gaseous YOBr (name: bromooxoyttrium) was studied in ωB97M-V//ωB97X-D3(BJ) (remark: not checked against measurements), where its vertical ionisation energy (VIE) equals 9.29 eV, its adiabatic IP equals 8.84 eV, its EA_vert equals 1.22 eV, its adiabatic electron affinity equals 1.32 eV and its vertical detachment energy of the anion equals 1.37 eV.
gaseous RhFCl2 (name: dichlorofluororhodium) was studied in CCSD(T)//ωB97X-D3(BJ) (remark: not checked against measurements), where its vertical ionisation energy (VIE) equals 10.50 eV and its EA_vert equals 3.57 eV.